Calculated properties

TPSS predicts that NiIrMo2Si2 (F-43m, cubic) (pressurized to 8 GPa) has a theoretical band gap of 0.00 eV.
rev-vdW-DF2 predicts that As2S2Se (R-3m) (on the lattice of Sc2S2Se) has an elastic constant C13 of 14.19 GPa, an elastic constant C33 of 27.05 GPa, an elastic constant C44 of 19.53 GPa and a Poisson's ratio (Hill average) of 0.195.
r²SCAN predicts that ordered ScP0.2As0.8 (Immm, orthorhombic) has a volume of 20.2 Å³ per atom.
PET-OMat-S (machine-learned potential) gives Ni3PtPd3Al (C2/c) an energy of formation of -0.26 eV per atom.
GGA-PBEsol gives ZrHf2N2 (R3m, rhombohedral) (pressurized to 10 GPa) a volume of 13.2 Å³ per atom.
HSE12s gives Mg3La4Ge (P4/mmm) a density of states within about 0.2 eV of the Fermi level of 0.762 states/eV per atom.
RPA@r2SCAN gives ZnSc3 (Pm-3m, cubic) (remark: doubtful: it includes the strain energy of another functional's geometry) an energy of formation of -0.07 eV per atom.
GGA-PBEsol predicts that IrCu5 (P4/mmm, tetragonal) has a volume of 11.9 Å³ per atom.
OFR2 gives Pd2YP2 (P4/nmm, tetragonal) a theoretical band gap of 0.00 eV.
HSE predicts that NaAlSe2 (I-42d) (-1.6% uniaxial strain along [110]) has a theoretical smallest direct gap of 3.725 eV, a hole mass (harmonic mean over directions) of 0.621 m_e, an energy relative to the unstrained cell of 0.425 meV/atom and a uniaxial stress, positive in tension of -0.324 GPa.
HSE gives Pd4Pt3Fe4Mn (Pmmm, orthorhombic) (shear strain of +4.5% between the [100] and [010] directions) (remark: not the ground state) a net moment of 1.70 μB per atom.
PET-OMat-S (machine-learned potential) gives NbHf2Te6 (P-31m, trigonal) (ordered, space group P-31m, 33% unlike pairs) (remark: doubtful: it includes the strain energy of another functional's geometry) an energy of formation of -0.67 eV per atom.